Computed values

Compound  Space group  System  Method  Remark  Result
Hf2VC3  I4/mmm  -  MVS  -  density of states within about 0.4 eV of the Fermi level 0.371 states/eV per atom
WTi2O6(10-10) surface  P-31m  4.3 Å thick  PBEsol+DMFT  -  largest lasting moment of a d shell in the paramagnet 0.424 μB; largest instantaneous moment of a d shell 1.306 μB; mass enhancement of the quasiparticles 1.652
4H-ZnS  P6_3mc  Pt-on-Zn substitution (site 1 of 2), substituted fraction x = 1/16  PET-OMat-S+D3(BJ) (machine-learned potential)  -  substitution energy 3.08 eV
Sr2Au4InSi3  P-4m2  -  PET-OMat-S (machine-learned potential)  -  elastic constant C44 27.47 GPa; Poisson's ratio (Hill average) 0.352
Ta4Mn5NbNi2  C2/m  -  PET-OMat-S (machine-learned potential)  -  transverse speed of sound in a polycrystal 2.524 km/s; elastic Debye temperature 352.3 K
In5GaAs4Sb2  Pmm2  neutral In-site vacancy (site 1 of 5), 24-atom supercell  GGA-PBEsol  doubtful  net spin moment of the cell 0.471 μB; largest spin moment on one atom 0.030 μB
RuPtNiAl3(110) surface  P4mm  4.3 Å thick  GGA-PBEsol  -  surface energy 1.97 J/m2
SrVSbO6  Cm  -  WC  doubtful  hole mass (harmonic mean over directions) 2.440 m_e